| Crystal | Symmetry | System | Theory | Remark | E<sub>ads</sub> of CO (BEEF-vdW) [eV] |
|---|---|---|---|---|---|
| Hf3Os2Ag2 | I4/mmm | (001) surface, slab: large | BEEF-vdW, on RPBE's structures | relaxed again to a c axis 13% longer than its try's | -0.12 |